At the MVS level, a (101)-oriented GaRhSr surface (P4/nmm) (11.2 Å thick film) shows an electronic density of states near the Fermi level (within about 0.2 eV) of 0.720 states/eV per atom. At the PBEsol level, a (101)-oriented CuIr surface (P4/nmm) (10.1 Å thick film) shows an electronic density of states near the Fermi level (within about 0.2 eV) of 0.988 states/eV per atom. At the TASK level, CaHg2 (P6/mmm) shows an electronic density of states near the Fermi level (within about 0.2 eV) of 0.390 states/eV per atom and a Fermi velocity averaged over the Fermi surface of 6.936 10⁵ m/s. According to r2SCAN, a (10-11) slab of Nb2Ni6Ta5 (film thickness ~8 Å, plane indexed on the ordered lattice, Ti replacing the outermost Nb atoms) has an electronic density of states near the Fermi level (within about 0.2 eV) of 1.044 states/eV per atom, an electron spin polarization in an energy window around EF of 2.34 % and a maximum local spin moment of 1.059 μ_B. According to r2SCAN, a (11-20)-oriented As2CuPdSr2 surface (P-6m2) (6.3 Å thick film) has an electronic density of states near the Fermi level (within about 0.2 eV) of 0.694 states/eV per atom. At the LDA level, a (110)-oriented AuNiSn3 surface (P2_1/c) (9.2 Å thick film) shows an electronic density of states near the Fermi level (within about 0.2 eV) of 0.387 states/eV per atom. According to PBEsol, a (010)-oriented Al5Co2NiRu2 surface (Amm2) (6.1 Å thick film) has an electronic density of states near the Fermi level (within about 0.2 eV) of 0.850 states/eV per atom, an electron spin polarization in an energy window around EF of -1.59 % and a maximum local spin moment of 0.297 μ_B. According to LDA, AgCuHfIn (F-43m) has an electronic density of states near the Fermi level (within about 0.2 eV) of 0.350 states/eV per atom and a Fermi velocity averaged over the Fermi surface of 7.021 10⁵ m/s. According to HSE06, a (11-20)-oriented AgLa2Si3 surface (P-6m2) (4.2 Å thick film) has an electronic density of states near the Fermi level (within about 0.2 eV) of 0.332 states/eV per atom. At the HSE06 level, a (10-10) slab of Ca3Ga3Ge2Mn (film thickness ~12 Å, plane indexed on the ordered lattice, Sr replacing the outermost Ca atoms) shows an electronic density of states near the Fermi level (within about 0.2 eV) of 0.296 states/eV per atom, an electron spin polarization in an energy window around EF of -16.30 % and a maximum local spin moment of 4.195 μ_B. At the r2SCAN level, the (100) surface of Ag5Se2S (Imm2) (8.8 Å film) shows an electronic density of states near the Fermi level (within about 0.2 eV) of 0.441 states/eV per atom. According to r2SCAN+rVV10, a (010)-oriented CaIn2Ni2 surface (C2/m) (7.9 Å thick film) has an electronic density of states near the Fermi level (within about 0.2 eV) of 0.655 states/eV per atom. According to r2SCAN, a (11-20) slab of Rh2SrZn (thickness ≈ 11 Å, indices referred to the ordered cell) has an electronic density of states near the Fermi level (within about 0.2 eV) of 0.816 states/eV per atom. At the r2SCAN level, a (010)-oriented C4HfW2Zr surface (C2/m) (4.7 Å thick film) shows an electronic density of states near the Fermi level (within about 0.2 eV) of 0.449 states/eV per atom. According to BEEF-vdW, a (001) slab of C5NbTa4 (roughly 9 Å in thickness, outermost Ta sites occupied by Hf) has an electronic density of states near the Fermi level (within about 0.2 eV) of 0.192 states/eV per atom. According to r2SCAN, a (100)-oriented Al2SrZn2 surface (I4/mmm) (8.4 Å thick film) (remark: doubtful) has an electronic density of states near the Fermi level (within about 0.2 eV) of 0.434 states/eV per atom.